Within r2SCAN+rVV10, non-crystalline 60.8ZnO·17In$_{2}$O$_{3}$·22.2SiO$_{2}$ (remark: a learned potential made the glass; this method failed its lab check; its conductivities tend to be low) is found to have an Allen-Feldman thermal conductivity at 300 K of 0.678 W/mK and a thermal diffusivity α at 300 K of 0.271 mm²/s.